Calculated properties

compound  system  theory  remark  result
amorphous SiO2 with 4.1 OH per nm²  band of the bend of OH bonded to Si (mixed with the Si-O stretch of OH bonded to Si; motion of the slab's own bonds; the lower in wavenumber of 2 such; 5 modes per cell) at the reacting site before the step O-H* + HfCl4 → O-HfCl3* + HCl, 1.5 nm² cell  rev-vdW-DF2  such values missed their lab check in r2SCAN+rVV10; one small patch, and a learned potential made the glass  intensity-weighted band center in the harmonic approximation 866 cm-1
Ru(0001), with a quarter layer of O in hcp hollows (2×2)  band of the symmetric Ru-F stretch of F bonded to two Ru (one mode per cell) at the reacting site after the step WF6 → WF5* + F*, simulation cell of 1.0 nm²  r²SCAN+rVV10  such values missed their lab check in r2SCAN+rVV10; the product may have lower forms  harmonic frequency ω 417 cm-1